Computed values

compound	system	method	remark	stable charge with the Fermi level at the VBM of Si [e]	stable charge with the Fermi level at the CBM of Si [e]
Si vacancy near the interface of SiO2 on Si(001) under 1.5% biaxial compression	d = 2.1 Å into Si from interface 1, 4 bonded Si neighbours	TASK	one site in one model; shallow levels aren't counted	1	-2